Q: What does derived from the RPA on the spins' coupling (on r2SCAN+U's orbitals) give for orthorhombic MnCo3O4 (Pmn21, no. 31)?
A: The RPA stabilisation of the most favourable antiparallel state with respect to the ferromagnet is 89 meV per magnetic atom.

Q: What does derived from the RPA on the spins' coupling (on r2SCAN+U's orbitals) give for monoclinic MoGaLi2O4 (P2/c, no. 13)?
A: The RPA stabilisation of the most favourable antiparallel state with respect to the ferromagnet is 902 meV per magnetic atom.

Task: estimate the derived from the RPA on the spins' coupling (on r2SCAN+U's orbitals) result for triclinic Pb2Mo2O15P4 (P-1, no. 2).
Answer: RPA stabilisation of the most favourable antiparallel state with respect to the ferromagnet 139 meV per magnetic atom

Q: What does derived from the RPA on the spins' coupling (on r2SCAN+U's orbitals) give for tetragonal CuCaO2 (P4/mmm, no. 123)?
A: The RPA stabilisation of the most favourable antiparallel state with respect to the ferromagnet is 257 meV per magnetic atom.

Q: What does derived from the RPA on the spins' coupling (on r2SCAN+U's orbitals) give for orthorhombic H3O2Fe2As4F25 (Pmc21, no. 26)?
A: The RPA stabilisation of the most favourable antiparallel state with respect to the ferromagnet is 208 meV per magnetic atom.

Q: What does derived from the RPA on the spins' coupling (on r2SCAN+U's orbitals) give for tetragonal ReFeLaSrO6 (P4/mmm, no. 123)?
A: The RPA stabilisation of the most favourable antiparallel state with respect to the ferromagnet is 379 meV per magnetic atom.

Task: estimate the derived from the RPA on the spins' coupling (on r2SCAN+U's orbitals) result for Fe6O8(OH)2·H2O (C2).
Answer: RPA stabilisation of the most favourable antiparallel state with respect to the ferromagnet 224 meV per magnetic atom

Task: estimate the derived from the RPA on the spins' coupling (on r2SCAN+U's orbitals) result for monoclinic Fe2NaCl8 (C2/m, no. 12) (remark: too small to rank the orders).
Answer: RPA stabilisation of the most favourable antiparallel state with respect to the ferromagnet 2 meV per magnetic atom

Task: estimate the derived from the RPA on the spins' coupling (on r2SCAN+U's orbitals) result for orthorhombic MnC6O2N10H8 (Aea2, no. 41).
Answer: RPA stabilisation of the most favourable antiparallel state with respect to the ferromagnet 2 meV per magnetic atom

Task: estimate the derived from the RPA on the spins' coupling (on r2SCAN+U's orbitals) result for La5Cr5O14 (C2/c).
Answer: RPA stabilisation of the most favourable antiparallel state with respect to the ferromagnet 201 meV per magnetic atom

Task: estimate the derived from the RPA on the spins' coupling (on r2SCAN+U's orbitals) result for CuOsO3 (C2/m).
Answer: RPA stabilisation of the most favourable antiparallel state with respect to the ferromagnet 301 meV per magnetic atom

Q: What does derived from the RPA on the spins' coupling (on r2SCAN+U's orbitals) give for trigonal Ni2Fe2O9Te2 (P321, no. 150)?
A: The RPA stabilisation of the most favourable antiparallel state with respect to the ferromagnet is 123 meV per magnetic atom.

Task: estimate the derived from the RPA on the spins' coupling (on r2SCAN+U's orbitals) result for triclinic FeNiCs2O4 (P-1, no. 2).
Answer: RPA stabilisation of the most favourable antiparallel state with respect to the ferromagnet 359 meV per magnetic atom

Q: What does derived from the RPA on the spins' coupling (on r2SCAN+U's orbitals) give for monoclinic NbFeNiO4F2 (Pm, no. 6)?
A: The RPA stabilisation of the most favourable antiparallel state with respect to the ferromagnet is 37 meV per magnetic atom.

Task: estimate the derived from the RPA on the spins' coupling (on r2SCAN+U's orbitals) result for triclinic MnNiLa2O6 (P-1, no. 2).
Answer: RPA stabilisation of the most favourable antiparallel state with respect to the ferromagnet 61 meV per magnetic atom

Q: What does derived from the RPA on the spins' coupling (on r2SCAN+U's orbitals) give for monoclinic CoF3 (C2/c, no. 15)?
A: The RPA stabilisation of the most favourable antiparallel state with respect to the ferromagnet is 103 meV per magnetic atom.